{"formula": "cobalt at the (10-12)[1-210] symmetric tilt grain boundary in hcp ruthenium", "case": "one solute atom per 0.69 nm²", "xc": "r²SCAN", "remark": "not checked against measurements", "solute energy at the fracture surface, left in place after cleavage, relative to substitutional solution in bulk Ru (negative = segregates) [eV]": -0.44}